Computed values

Within PBE0, Ca3La2Ag3IrF18 (space group Pm) is found to have a net magnetization of 0.0 μB per atom. The (111) surface of cubic Laves phase Ir₂Ca was studied in r2SCAN, where its E_surf equals 1.7 J/m^2. As₂Te₂S (space group R3̄m, No. 166) was studied in HSE06, where its computed smallest valence-to-conduction band separation at the same k-point equals 0.96 eV. A neutral O vacancy in La2Mn2O3Se2 (space group I4/mmm) was studied in r2SCAN, where its change in net magnetic moment per vacancy equals 0.00 μ_B. Nb₄Cu₃ intermetallic (space group P6/mmm, No. 191) was studied in r2SCAN, where its net magnetization equals 0.0 μB per atom. Within r2SCAN, the (011) surface of cadmium titanium oxide (Cd₂TiO₄) (space group Pbam, No. 55) is found to have an E_surf of 1.1 J/m^2. Within r2SCAN, scandium hafnium nitride (ScHf₆N) (space group C2/c, No. 15) is found to have a formation energy per atom of -0.5 eV/atom. Within r²SCAN+rVV10, Sr3TaO6 (space group P21/c) is found to have a density of 5.95 g cm⁻³, an E_compound − E_competing phases of 85 meV/atom and a cohesive energy (E_coh) of 6.17 eV/atom. Within HSE06, SrMgP2O7 (space group P21/c) is found to have a computed electronic band gap of 7.4 eV. CuFe(NO)(CN)5 (space group I4mm) was studied in r²SCAN+rVV10, where its formation energy per atom equals 0.3 eV/atom. Within r2SCAN, LuYO₄ (space group Cm, No. 8) is found to have an electron polaron level below the CBM of 4.32 eV, an E_ST (electron) of 2.76 eV and a depth of the small electron polaron state localised on lutetium of 0.00 eV. Within r2SCAN, the (110) surface of Sc₂PdAg intermetallic (space group Fm3̄m, No. 225) is found to have an E_surf of 1.2 J/m^2. uranium cobalt silicide (UCo₂Si₂) (space group I4/mmm, No. 139) was studied in r2SCAN, where its average vacancy-set energy equals 2.61 eV. Within r2SCAN, LuAu3 (space group Pmmn) is found to have a volume per atom of 19 Å^3/atom. Within r2SCAN, Ca₂Ir₂Al intermetallic (space group C2/c, No. 15) is found to have a volume per atom of 21 Å^3/atom. Within r2SCAN, strontium tin rhenium oxide (Sr₄Sn₁₁ReO₁₆) (space group P1, No. 1) is found to have a volume per atom of 19 Å^3/atom.